DFT results

With GGA-PBEsol, we obtain for Ba<sub>2</sub>PdNiSb<sub>2</sub> (space group P-6m2) (+1.2% (0001) biaxial strain) a cell volume per atom of 28.5 Å³ per atom.

With GGA-PBEsol, we obtain for CoNiAuAgSn<sub>4</sub> (space group Cm) a cell volume per atom of 19.1 Å³ per atom.

With GGA-PBEsol, we obtain for ordered ZnGa<sub>0.5</sub>Al<sub>0.5</sub> (space group Pmma) a cell volume per atom of 15.4 Å³ per atom.

With Stillinger-Weber (force field), we obtain for Cd4HgSe2Te3 (space group R3m) (at 4 GPa) a cell volume per atom of 29.0 Å³ per atom.

With GGA-PBEsol, we obtain for PbCdSnSe<sub>3</sub> (space group Imm2) a cell volume per atom of 25.8 Å³ per atom.

With EAM (force field), we obtain for Co<sub>3</sub>CuTi<sub>2</sub> (space group P3m1) (at p = 4.5 GPa) a cell volume per atom of 13.1 Å³ per atom.

With SevenNet-l3i5 (machine-learned potential), we obtain for CaFeIrGe<sub>2</sub> (space group I-4m2) a cell volume per atom of 17.6 Å³ per atom.

With EAM (force field), we obtain for Ta7Ag6 (space group R-3m) a cell volume per atom of 18.2 Å³ per atom.